First-principles data

Compound	Functional	Result
insertion of BF into the H3Si–PH2 bond	MP2 (Psi4)	complex binding energy 4.13 kJ/mol; activation barrier for insertion 61.34 kJ/mol; Δ_rE -174.24 kJ/mol
insertion channel of the GeF(OH) + H3Sn-Cl reaction	OrbMol (a learned potential, on PBE0 structures)	complex binding energy 27.96 kJ/mol; activation barrier for insertion 45.66 kJ/mol; Δ_rE -48.28 kJ/mol
insertion of SiHCl into the H3Ge–OH bond	CCSD(T) at the basis limit	complex binding energy 77.27 kJ/mol; activation barrier for insertion -46.21 kJ/mol; Δ_rE -282.41 kJ/mol
insertion of SiH(NH2) into the H3Si–SH bond	OrbMol (a learned potential, on PBE0 structures)	complex binding energy 14.31 kJ/mol; activation barrier for insertion 28.10 kJ/mol; Δ_rE -151.52 kJ/mol
insertion of P(NH2) into the H3Ge–PH2 bond	MP2 (PySCF)	complex binding energy 90.48 kJ/mol; activation barrier for insertion -36.18 kJ/mol; Δ_rE -214.18 kJ/mol
insertion channel of the AlCl + H3Si-I reaction	OrbMol (a learned potential, on PBE0 structures)	complex binding energy 17.17 kJ/mol; Δ_rE -123.80 kJ/mol
insertion channel of the AlH + H3Si-I reaction	MP2 (PySCF)	complex binding energy 19.33 kJ/mol; activation barrier for insertion 23.04 kJ/mol; Δ_rE -194.99 kJ/mol
the insertion of AlCl into H3Si-PH2	ωB97M-V (Psi4, def2-TZVPD, basis: jun-cc-pV(Q+d)Z)	complex binding energy 12.57 kJ/mol; Δ_rE -77.59 kJ/mol